Simulation summary

Ta–I bond cleavage in TaI* on Al-terminated Al3Ta(110) precovered to 9.3 C per nm² (periodic surface cell of 1.4 square nanometres) was studied in RPBE//rev-vdW-DF2 (remark: the surface itself rearranges; the layer rearranges into a lower form than its reference; the layer has a lower arrangement that the search missed; counts from the reactant's rearranged layer; the search may have missed a lower arrangement of the layer; may include a further rebuilding of the surface), where its Ea from the adsorbed reactant equals 0.59 eV.
Se_As–V_As in CuAu-I ordered InGaAs2 (P-4m2, tetragonal) (alloy with ordered site occupancies, in the most stable geometry found along its diffusion pathway) was studied in r²SCAN (remark: the pair may not be bound; a rival form or path lies close; not checked against measurements), where its lowest principal value of the defect elastic dipole, q = +2, Fermi energy at the valence-band maximum (expansion positive) equals -6.6 eV, its elastic dipole tensor, middle principal component, q = +2, EF at VBM, positive if the defect expands the lattice equals -3.0 eV and its largest elastic dipole eigenvalue at charge +2, Fermi energy at the valence-band maximum (positive if the lattice expands) equals 6.0 eV.
Within HSE, Sc on Mg's site next to Ti on Mg's site in MgO (Fm-3m) (in its lowest form at each charge) (remark: the supercell may bias an open shell's anisotropy; not checked against measurements) is found to have a lowest (most negative or least positive) strain derivative of the formation energy among defect orientations, (001) biaxial tension, charge state +1, Fermi level at the valence band maximum of -104 meV/%, a (dE_f/dε_∥)_max over orientations, (001) biaxial strain, tension positive, q = +1, EF = E_VBM of -100 meV/%, a strain derivative of the defect formation energy for uniaxial stress along [110] (tensile strain positive), charge state +1, EF at the VBM, minimum over defect orientations of -68 meV/% and a max. dE_f/dε over orientations (uniaxial stress ∥ [110], tensile ε > 0, q = +1, EF = E_VBM) of -28 meV/%.
Mn_Al in α-alumina (R-3c, rhombohedral) (charge 0, spin 2, about C1 symmetry, nucleus: O with 3 Al at 1.83 to 1.97 Å and 1 Mn at 2.07 Å, 2.07 Å from the atom with the most spin) was studied in DD-PBE0 on HSE06 geometries, where its ¹⁷O isotropic hyperfine coupling constant equals -9.33 MHz, its axial component of the ¹⁷O hyperfine tensor, (A∥ − A_iso)/2 equals -1.66 MHz, its ¹⁷O nuclear quadrupole coupling e²Qq/h equals 2.52 MHz and its site spin magnetisation (Voronoi-cell integration) equals 0.044 electrons.
Within HSE06 ΔSCF on r2SCAN geometries, S_As–Si_Ga in zinc blende gallium arsenide (charge 0, atom: Si with 3 As at 2.44 to 2.45 Å and 1 S at 3.10 Å, part of the defect) (remark: such values missed their lab check; one k-point can split like atoms by about 0.3 eV; the frozen core may make Si's shifts 10 to 20% too large) is found to have a Si 2p core-level binding energy shift relative to substitutional Si on the Ga site in charge state +1 of -1.72 eV.
Within PBEsol ΔSCF on r2SCAN+rVV10 geometries, a C atom (in C6H17HfN2S; bonded to 3 H and C; one of 2 alike) of the adsorbed product of the step O-Hf(NEtMe)3* + H2S → O-Hf(NEtMe)2(SH)* + HNEtMe (earlier: Hf(NEtMe)4 binds at O-H and loses NEtMe as HNEtMe) on (101) surface of α-cristobalite SiO2 with a single-silanol density of 4.9 nm⁻² (coverage = 0.61/nm2) (remark: its lab check passed, but had no case like this; the product may have lower forms) is found to have a C 1s binding energy (referenced to the vacuum level of the adsorbate-free surface, calibrated to one measured line) of 289.69 eV.
Within ωB97X-D3(BJ), the gas-phase protonolysis TS for SiH2I2 + CH3CH2OH → SiHI2OCH2CH3 + H2 (on the singlet potential energy surface) is found to have a d(Si–H) of the breaking bond of 1.71 Å, a Mayer bond index of the breaking Si···H bond of 0.57, a d(H–O) of the breaking bond of 1.14 Å, a Mayer bond index of the breaking H···O bond of 0.48, a r_Si–O (forming bond) of 1.78 Å and a Mayer's bond order for the nascent silicon-oxygen bond of 0.79.
H2(ad) on an Ir(211) slab preloaded with 2.2 acac ligands per nm² (1.82 nm² cell, acac: acetylacetonate) was studied in rev-vdW-DF2 (remark: this method missed its lab check on clean surfaces; it may split as it lands), where its E_ads (negative if bound) equals -0.10 eV.
Within r²SCAN, Pt_i in GaAl7N8 (Cm, monoclinic) (ordered phase of the alloy) is found to have a platinum Bader net charge at a total defect charge of -2 of -0.72 e.
gaseous HfCl2(NH3) (name: amminedichlorohafnium) was studied in ωB97M-V//ωB97X-D3(BJ), where its Hf-centred 5d character of the orbital holding the additional electron in the fragmented anion equals 89 %, its Hf-centred 6s character of the orbital holding the additional electron in the fragmented anion equals 5 %, its fraction of the fragmented anion's excess-electron orbital lying outside the occupied free-atom shells equals 6 % and its r_rms of the excess-electron orbital (fragmented anion) equals 1.6 Å.
the reaction CH3CH2I* → C2H5* + I* on Rh(111) precovered with 1.9 (MeCp) per nm² (1.57 nm² cell) was studied in rev-vdW-DF2 (remark: this method missed its lab check on clean surfaces' barriers), where its Ea from the adsorbed reactant equals 0.36 eV and its Ea,rev (from separately adsorbed products) equals 1.65 eV.
Within harmonic transition-state theory on RPBE//rev-vdW-DF2, the surface reaction AlH(acac)(ads) → AlH(ads) + acac(ads) on Al/Ru-terminated RuAl(110) (acac: acetylacetonate) (remark: DFT didn't follow the whole path) is found to have a log10 kf(200 °C) in s⁻¹ of -14.2, a log10 kf(300 °C) in s⁻¹ of -9.7, a log10 kf(400 °C) in s⁻¹ of -6.6 and a log10 of the reverse rate constant in s⁻¹ at 300 °C, per site at unit coverages of 8.6.
Within r²SCAN, Zr at the coincidence interface of Cu(001) with TiN(001) (substituting for Cu 0.8 Å from the interface plane, one solute atom per 0.83 nm², matched at 13:9 surface cells, rotated by 33.7°, TiN strained by 1.5% and 1.5%) (remark: not checked against measurements; an idealized interface, with no sites tried inside the TiN) is found to have a segregation energy relative to a substitutional site in bulk Cu (negative = favorable segregation) of -1.30 eV.
Within rev-vdW-DF2, the reaction Ni(Me-amd)2(g) + SiH4(g) → Ni(s) + [CH3][N]1[SiH]2[N]([CH3])[C]12[CH3](g) + C2H6(g) + 2 CH2NH(g) (Me-amd: N,N'-dimethylacetamidinate) (remark: this method missed its lab check, putting depositions too far uphill) is found to have an electronic energy of reaction of 0.46 eV, a ΔG_rxn (200 °C, each gas at 1 bar) of -1.08 eV, a ΔG_rxn (300 °C, each gas at 1 bar) of -1.42 eV and a ΔG_rxn (400 °C, each gas at 1 bar) of -1.74 eV.
A Si atom (in C8H21N2Si; bonded to 2 H and 2 N, and to 2 W of the surface) of reacted SiH2(NEt2)2 (split into C8H21N2Si (on W) and H (on W)) on pristine tungsten (110) substrate (coverage = 0.67/nm2) was studied in PBEsol ΔSCF on r2SCAN+rVV10 geometries (remark: not checked against measurements; other products may be lower), where its core-level Si 2p3/2 binding-energy shift (relative to Si bonded to 2 H and 2 N in gaseous SiH2(NEt2)2, after adding the adsorbate-free surface's work function) equals -0.49 eV.
An O atom (bonded to 2 Si at 1.60 to 1.62 Å with an angle of 131°; 5.0 Å from the defect's centre; 2.5 Å into the amorphous SiO2 from the SiO2/Hf0.5Zr0.5O2 interface nearest the channel's lower face) at an O vacancy (charge +2; 0.9 Å into the amorphous Hf0.5Zr0.5O2 from the SiO2/Hf0.5Zr0.5O2 interface nearest the channel's lower face) in a stack of Hf0.5Zr0.5O2-on-SiO2 dielectric stack on the (001) surface of silicon was studied in r2SCAN ΔSCF on HSE06 geometries (remark: atoms' shifts narrowly missed their lab check; one small model of the interface; includes a wider rearrangement of the stack; atoms move off their sites), where its O 1s BE shift vs. the same atom without the defect equals -0.20 eV.
Within RPBE//r2SCAN+rVV10, the etch step F(g) → F (on its neighbour Si), with the surface's Si-Si parted (the first reaction of F• near the C-Si back bond of (*Si)2CF2; once the site has reacted with 1 F2; C in place of the reacting Si atom) on Si(100)-(2×1), with one F on each dimer atom (1.18 nm² cell) (remark: r2SCAN+rVV10 missed its lab check on barriers; a barrierless path may exist; a lower path may exist; another bond may react more easily; its electronic state is in doubt; semilocal DFT tends to lower or remove radicals' barriers; the etchant has already bound at the start; the path was followed in a higher electronic state; the saddle may be that of another motion) is found to have a barrier height measured from the initial state of the reaction path of 0.34 eV and a transition-state energy relative to the separated reactants of -2.56 eV.
Zr-site co-substituted SrZrO3 perovskite (1 Mg + 2 Ta, 8-f.u. cell) (space group P-1, lowest-energy configuration sampled, fully relaxed at zero pressure) was studied in DD-PBE0 on r2SCAN+rVV10 geometries (remark: not checked against measurements), where its calculated bandgap equals 5.32 eV.
Within PBEsol ΔSCF on r2SCAN+rVV10 geometries, an O atom (bonded to C, and to Si of the surface) of intact adsorbed hexafluoroacetylacetone (enol) on a-Si2N2O terminated by NH2 (1.7 nm⁻²), OH (3.4 nm⁻²) and NH (3.4 nm⁻²) (coverage = 0.85/nm2) (remark: not checked against measurements; one small patch, and a learned potential made the glass; the surface is metastable, as it has a lower form; at best metastable, as a reacted form is lower) is found to have a shift in O 1s binding energy from O bonded to C in gaseous Hhfac of -1.69 eV.
Cr_Si in zinc blende SiGe (an ordered alloy, charge -1, spin 3/2, about C3v symmetry, nucleus: Cr with 4 Ge at 2.45 to 2.46 Å, part of the defect and with the most spin) was studied in DD-PBE0 on HSE06 geometries (remark: may be spin-contaminated), where its site spin magnetisation (Voronoi-cell integration) equals 3.412 electrons.
C on O's site next to Sc on Hf's site in monoclinic HfO2 (P21/c) (charge +2, spin 1/2, on the O site with 3 Hf at a mean 2.08 Å, about C1 symmetry, nucleus: Sc with 6 O at 2.04 to 2.24 Å and 1 C at 2.65 Å, part of the defect, 2.65 Å from the atom with the most spin) was studied in DD-PBE0 on HSE06 geometries (remark: transition-metal guests' couplings missed their lab check), where its ⁴⁵Sc isotropic hfc constant equals -3.46 MHz and its ⁴⁵Sc dipolar hyperfine coupling constant T (A∥ = a_iso + 2T) equals -0.66 MHz.
Within PBEsol on r2SCAN geometries, Li_i in Ta2AlC (P6_3/mmc, hexagonal) (remark: not checked against measurements) is found to have a solution energy of Li relative to bulk Li of 1.54 eV.
B_i in wurtzite gallium nitride (q = +1) was studied in PBEsol (partly with r2SCAN force constants) + T-matrix (remark: not checked against measurements; the defect's scattering is probably a little low; a charged defect's resonance can depend on the cell's size), where its lowest resonant phonon-scattering frequency, sharp or broad, from the scattering phase shifts equals 3.8 THz.
Within r²SCAN, an O atom (bonded to 3 Ga; 2.67 Å from the defect) at an O vacancy holding two H (charge 0; as two H on metals; the missing O was bonded to 3 Ga; nearest metals Ga at 1.9 Å, Ga at 2.0 Å, Ga at 2.1 Å, Ga at 3.7 Å and Ga at 3.9 Å) in amorphous indium-gallium oxide (1:5 In:Ga) (remark: such values missed their lab check; a learned potential made the glass) is found to have a ¹⁷O QCC (C_Q) of 5.56 MHz and an EFG tensor asymmetry of 0.13.